{"compound": "orthorhombic CoFeSe3", "space_group": "Cmc2_1", "method": "MS-B86bl", "density of states within about 0.2 eV of the Fermi level [states/eV per atom]": 0.343}
{"compound": "cubic perovskite ZnKF3", "system": "+2.4% isotropic strain within the (110) plane", "method": "WC", "remark": "doubtful", "hole mass (harmonic mean over directions) [m_e]": 1.114}
{"compound": "monoclinic NbOBr2", "space_group": "C2/m", "method": "r2SCAN+D3(BJ)", "calculated band gap [eV]": 0.92}
{"compound": "orthorhombic ordered Cs2AuAs0.5P0.5", "space_group": "Amm2", "method": "GLLB-SC", "mean electron mass [m_e]": 0.49}
{"compound": "hexagonal VCsCl3", "space_group": "P6_3/mmc", "system": "+1% isotropic strain within the (0001) plane", "method": "hybrid DFT (HSE06)", "remark": "doubtful: the run may have ended in a false, metastable or unconverged electronic or spin state", "net moment [μB/atom]": 0.50}
{"compound": "BaLi2Ga", "space_group": "R-3m", "method": "hybrid DFT (HSE06)", "remark": "doubtful: it includes the strain energy of another functional's geometry", "energy of formation [eV/atom]": -0.20}
{"compound": "trigonal BeCd2Mg3Se6", "space_group": "P3m1", "method": "SG4", "elastic constant C13 [GPa]": 39.67, "elastic constant C33 [GPa]": 91.10, "elastic constant C44 [GPa]": 12.36, "Poisson's ratio (Hill average)": 0.376, "longitudinal speed of sound in a polycrystal [km/s]": 4.049, "transverse speed of sound in a polycrystal [km/s]": 1.803}
{"compound": "hexagonal AlCoPt", "space_group": "P6_3/mmc", "method": "PBEsol+DMFT", "calculated band gap [eV]": 0.00}
{"compound": "trigonal ordered Hf0.75Zr0.25Se0.75Te1.25", "space_group": "P3m1", "method": "r2SCAN+D3(BJ)", "volume [Å³/atom]": 28.7}
{"compound": "monoclinic LiSeO2F", "space_group": "P2_1/m", "method": "DFT (r2SCAN)", "hole mass (harmonic mean over directions) [m_e]": 3.316}
{"compound": "tetragonal Ga2PdF5", "space_group": "P4/mmm", "method": "vdW-DF-cx", "density of states within about 0.2 eV of the Fermi level [states/eV per atom]": 0.067}
{"compound": "monoclinic Ag2Sb2MnSe6", "space_group": "C2/m", "system": "constrained to the Ag2Sb2MnS6 lattice", "method": "DFT (r2SCAN)", "bulk modulus [GPa]": 92}
{"compound": "trigonal ZnSnHgSe3", "space_group": "P3m1", "method": "rMS-RPBEl", "volume [Å³/atom]": 23.1}
{"compound": "trigonal ordered Cd0.375Zn0.625S0.5Se0.5", "space_group": "P3m1", "method": "hybrid DFT (HSE06)", "mean electron mass [m_e]": 0.16}
{"compound": "BaSiP2O8", "space_group": "C2/m", "system": "-2.4% biaxial strain in the (001) plane", "method": "DFT (r2SCAN)", "volume [Å³/atom]": 12.0}
{"compound": "Cu3Pb3Se5Te", "space_group": "P3m1", "method": "DFT (r2SCAN)", "density [g/cm³]": 8.010, "mean distance to the nearest neighbour [Å]": 2.765, "lattice constant a [Å]": 3.997, "lattice constant c [Å]": 20.00, "mean distance from the Cu site to its 6 nearest neighbours [Å]": 2.674}